DFT results

compound	space group	case	functional	maximum host-atom displacement [Å]
Cd$_3$HgSe$_3$Te	P3m1	neutral Cd$_{\mathrm{i}}$, 32-site supercell	r²SCAN	2.811
Ge$_2$O$_7$ScY	C2	neutral V$_{\mathrm{O}}$ (site 2 of 4), 33-site supercell	HSE	0.269
Br$_3$ClCs$_2$Hg	Immm	neutral Hg$_{\mathrm{i}}$, 35-site supercell	r²SCAN	0.344
spinel In$_2$MgSe$_4$	-	neutral Mg$_{\mathrm{i}}$, 28-site supercell	r²SCAN	1.991